We ran HSE06 on MgZnGeO4 in Imma (remark: doubtful: it includes the strain energy of another functional's geometry) and found that its Mg2GeO4–Zn2GeO4 mixing energy (Fd-3m endmembers as reference) is -3.311 meV per atom.
When a (010)-oriented Al2AsSb surface in Pmc21 (7.2 Å thick film) is calculated with r²SCAN, the surface energy is 0.60 J/m².
When a neutral C monovacancy (next to 6 Nb) in Ti2WNb2C5 in R3m (40 atoms per supercell) is calculated with HSE06, the electronic density of states near the Fermi level (within about 0.4 eV) is 0.241 states/eV per atom.
We ran SOGGA on a neutral Sr monovacancy (9-fold site) in Sr6AuN in C2/m (32 atoms per supercell) and found that its electronic density of states near the Fermi level (within about 0.4 eV) is 0.802 states/eV per atom.
When Sb substituting for Ge in Li2PbGeCl6 in R3 (1 in 4) is calculated with PBEsol, the ΔE_sub is 1.70 eV.
When Sc4SnBi in Imma is calculated with GAM, the electronic density of states near the Fermi level (within about 0.4 eV) is 0.920 states/eV per atom.
We ran r2SCAN+rVV10 on Se-site Bi (site 4 of 4) in In3GaTe2Se2 in P3m1 (1 out of 12) (remark: doubtful) and found that its cell spin magnetic moment is 0.488 Bohr magnetons and its highest spin moment of any atom is 0.081 Bohr magnetons.
Experimentally, bulk Sc2Se3 (Fddd) has a band gap of 2.13 eV. We ran HSE06 on the (010) facet of Sc2Se3 (scandium sesquiselenide) in Fddd (8.0 Å thick film) and found that its computed electronic band gap is 1.78 eV.
When CaRuGa2 in R-3m is calculated with HSE06, the computed electronic band gap is 0.00 eV.
We ran r²SCAN on a (10-10)-oriented Y6GaSn2 surface in P-62m (14.2 Å thick film) and found that its electronic density of states near the Fermi level (within about 0.2 eV) is 1.268 states/eV per atom.
When Cu-site Ga (site 3 of 3) in Pt2Cu5Zn in Pbam (1 out of 20) is calculated with PET-OMat-S (machine-learned potential), the ΔE_sub is -0.75 eV.
When Sr-site Na in Sr2Pt3Sn in R-3m (1 out of 8) is calculated with r²SCAN, the a-axis lattice constant is 5.783 Å, the cell length c is 13.14 Å, the mean dopant–neighbour distance over the 16 closest atoms is 3.325 Å and the relative change in volume per atom is -1.264 %.